compound & space group & theory & result \\
\hline
Hf2AlSn & P21/m & r²SCAN & interband contribution to ε$_{2}$ at 0.5 eV 34; interband contribution to ε$_{2}$ at 0.75 eV 25; interband contribution to ε$_{2}$ at 1 eV 23; interband contribution to ε$_{2}$ at 1.25 eV 19; interband contribution to ε$_{2}$ at 1.5 eV 20; interband contribution to ε$_{2}$ at 2 eV 19 \\
Y8CAs3Te4 & R-3m & r2SCAN+rVV10 & interband contribution to ε$_{2}$ at 3 eV 6.8; interband contribution to ε$_{2}$ at 5 eV 11 \\
TbPtAl & Pnma & r²SCAN & interband contribution to ε$_{2}$ at 3 eV 11; interband contribution to ε$_{2}$ at 5 eV 7.2 \\
YPt$_{2}$Ge$_{2}$ & C2/m & r²SCAN & interband contribution to ε$_{2}$ at 0.5 eV 25; interband contribution to ε$_{2}$ at 0.75 eV 23; interband contribution to ε$_{2}$ at 1 eV 26; interband contribution to ε$_{2}$ at 1.25 eV 21; interband contribution to ε$_{2}$ at 1.5 eV 17; interband contribution to ε$_{2}$ at 2 eV 15 \\
DyAsSe & Pnma & r²SCAN & interband contribution to ε$_{2}$ at 0.5 eV 17; interband contribution to ε$_{2}$ at 0.75 eV 21; interband contribution to ε$_{2}$ at 1 eV 15; interband contribution to ε$_{2}$ at 1.25 eV 17; interband contribution to ε$_{2}$ at 1.5 eV 17; interband contribution to ε$_{2}$ at 2 eV 16 \\
Sc$_{4}$Pd$_{2}$ZnAl & R-3m & r²SCAN & interband contribution to ε$_{2}$ at 3 eV 8.8; interband contribution to ε$_{2}$ at 5 eV 10 \\
Ca$_{3}$Mg$_{3}$Zn$_{8}$ & Immm & r²SCAN & interband contribution to ε$_{2}$ at 0.5 eV 92; interband contribution to ε$_{2}$ at 0.75 eV 59; interband contribution to ε$_{2}$ at 1 eV 44; interband contribution to ε$_{2}$ at 1.25 eV 42; interband contribution to ε$_{2}$ at 1.5 eV 33; interband contribution to ε$_{2}$ at 2 eV 14 \\
Zr$_{5}$O$_{2}$N & C2/c & r²SCAN & interband contribution to ε$_{2}$ at 0.5 eV 50; interband contribution to ε$_{2}$ at 0.75 eV 37; interband contribution to ε$_{2}$ at 1 eV 27; interband contribution to ε$_{2}$ at 1.25 eV 21; interband contribution to ε$_{2}$ at 1.5 eV 23; interband contribution to ε$_{2}$ at 2 eV 17 \\
Nb3WMo2 & Imma & r²SCAN & interband contribution to ε$_{2}$ at 0.5 eV 55; interband contribution to ε$_{2}$ at 0.75 eV 33; interband contribution to ε$_{2}$ at 1 eV 27; interband contribution to ε$_{2}$ at 1.25 eV 27; interband contribution to ε$_{2}$ at 1.5 eV 28; interband contribution to ε$_{2}$ at 2 eV 19 \\
MgNbRu$_{2}$ & P4/mmm & r²SCAN & interband contribution to ε$_{2}$ at 3 eV 18; interband contribution to ε$_{2}$ at 5 eV 11 \\
CaAu$_{3}$ & P6$_{3}$/mmc & r²SCAN & interband contribution to ε$_{2}$ at 3 eV 5.8; interband contribution to ε$_{2}$ at 5 eV 4.7 \\
YZn$_{3}$Si & I4mm & r²SCAN & interband contribution to ε$_{2}$ at 3 eV 18; interband contribution to ε$_{2}$ at 5 eV 9.3 \\
Cr2B & Pnma & r²SCAN & interband contribution to ε$_{2}$ at 0.5 eV 82; interband contribution to ε$_{2}$ at 0.75 eV 61; interband contribution to ε$_{2}$ at 1 eV 41; interband contribution to ε$_{2}$ at 1.25 eV 31; interband contribution to ε$_{2}$ at 1.5 eV 28; interband contribution to ε$_{2}$ at 2 eV 25 \\
Mg$_{4}$Pd$_{5}$Ag & P4/mmm & r²SCAN & interband contribution to ε$_{2}$ at 3 eV 7.3; interband contribution to ε$_{2}$ at 5 eV 4.0 \\
Ba3CaTe2O9 & P-3m1 & r²SCAN & interband contribution to ε$_{2}$ at 3 eV 0.35; interband contribution to ε$_{2}$ at 5 eV 1.9 \\
Sc$_{6}$RhSb$_{2}$ & P-62m & r²SCAN & interband contribution to ε$_{2}$ at 3 eV 15; interband contribution to ε$_{2}$ at 5 eV 7.7 \\
CaRh$_{4}$Bi$_{12}$ & Im-3 & r2SCAN+rVV10 & interband contribution to ε$_{2}$ at 0.5 eV 46; interband contribution to ε$_{2}$ at 0.75 eV 33; interband contribution to ε$_{2}$ at 1 eV 43; interband contribution to ε$_{2}$ at 1.25 eV 41; interband contribution to ε$_{2}$ at 1.5 eV 40; interband contribution to ε$_{2}$ at 2 eV 30 \\
CoPt$_{3}$ & R-3m & r²SCAN & interband contribution to ε$_{2}$ at 3 eV 14; interband contribution to ε$_{2}$ at 5 eV 5.2 \\
Sr2Pd4SnAs3 & P-4m2 & r²SCAN & interband contribution to ε$_{2}$ at 3 eV 4.6; interband contribution to ε$_{2}$ at 5 eV 6.8 \\
NiPdAs4 & P21/c & r²SCAN & interband contribution to ε$_{2}$ at 0.5 eV 20; interband contribution to ε$_{2}$ at 0.75 eV 30; interband contribution to ε$_{2}$ at 1 eV 28; interband contribution to ε$_{2}$ at 1.25 eV 33; interband contribution to ε$_{2}$ at 1.5 eV 34; interband contribution to ε$_{2}$ at 2 eV 34 \\
Pd$_{2}$InSi & P2$_{1}$/c & r²SCAN & interband contribution to ε$_{2}$ at 3 eV 14; interband contribution to ε$_{2}$ at 5 eV 7.4 \\
ZrFe$_{6}$Ge$_{6}$ & P6/mmm & r²SCAN & interband contribution to ε$_{2}$ at 3 eV 17; interband contribution to ε$_{2}$ at 5 eV 13 \\
WRuB$_{4}$ & P-6m2 & r²SCAN & interband contribution to ε$_{2}$ at 3 eV 15; interband contribution to ε$_{2}$ at 5 eV 11 \\
ScSi$_{3}$ & Cmcm & r²SCAN & interband contribution to ε$_{2}$ at 0.5 eV 54; interband contribution to ε$_{2}$ at 0.75 eV 34; interband contribution to ε$_{2}$ at 1 eV 28; interband contribution to ε$_{2}$ at 1.25 eV 26; interband contribution to ε$_{2}$ at 1.5 eV 24; interband contribution to ε$_{2}$ at 2 eV 25 \\
FrHPo & Amm2 & r2SCAN+rVV10 & interband contribution to ε$_{2}$ at 0.5 eV 0.01; interband contribution to ε$_{2}$ at 0.75 eV 0.01; interband contribution to ε$_{2}$ at 1 eV 0.06; interband contribution to ε$_{2}$ at 1.25 eV 0.09; interband contribution to ε$_{2}$ at 1.5 eV 0.17; interband contribution to ε$_{2}$ at 2 eV 0.08 \\
Sr2Ag2Zn15 & R-3m & r²SCAN & interband contribution to ε$_{2}$ at 3 eV 11; interband contribution to ε$_{2}$ at 5 eV 3.9 \\
Hf$_{3}$PdZn$_{2}$ & P4mm & r²SCAN & interband contribution to ε$_{2}$ at 3 eV 17; interband contribution to ε$_{2}$ at 5 eV 8.2 \\
Mg$_{2}$RhAg & P4/mmm & r²SCAN & interband contribution to ε$_{2}$ at 3 eV 13; interband contribution to ε$_{2}$ at 5 eV 2.7 \\
YTe$_{5}$ & Cmcm & r2SCAN+rVV10 & interband contribution to ε$_{2}$ at 0.5 eV 17; interband contribution to ε$_{2}$ at 0.75 eV 15; interband contribution to ε$_{2}$ at 1 eV 14; interband contribution to ε$_{2}$ at 1.25 eV 26; interband contribution to ε$_{2}$ at 1.5 eV 14; interband contribution to ε$_{2}$ at 2 eV 6.9 \\
MgSi$_{2}$ & R-3m & r²SCAN & interband contribution to ε$_{2}$ at 3 eV 23; interband contribution to ε$_{2}$ at 5 eV 9.1 \\
La$_{2}$Pt$_{4}$B & P2$_{1}$/m & r²SCAN & interband contribution to ε$_{2}$ at 0.5 eV 58; interband contribution to ε$_{2}$ at 0.75 eV 46; interband contribution to ε$_{2}$ at 1 eV 31; interband contribution to ε$_{2}$ at 1.25 eV 25; interband contribution to ε$_{2}$ at 1.5 eV 22; interband contribution to ε$_{2}$ at 2 eV 15 \\
HfZrBiSb & P-6m2 & r2SCAN+rVV10 & interband contribution to ε$_{2}$ at 0.5 eV 48; interband contribution to ε$_{2}$ at 0.75 eV 39; interband contribution to ε$_{2}$ at 1 eV 33; interband contribution to ε$_{2}$ at 1.25 eV 25; interband contribution to ε$_{2}$ at 1.5 eV 25; interband contribution to ε$_{2}$ at 2 eV 15 \\